DFT results

3C-SiC (110) surface, 9.3 Å film with H-terminated surfaces
functional: GLLB-SC
calculated smallest direct gap: 3.478 eV
measured: bulk SiC (3C, F-43m): smallest direct gap 6.0 eV (298 K)

monoclinic GaVSe4 [C2, monoclinic]
functional: PBEsol
mean atomic volume: 25.1 Å^3/atom